GaAl3P3Sb (space group Cm) | r2SCAN (remark: without LO-TO splitting) | top zone-centre optical mode: 423 1/cm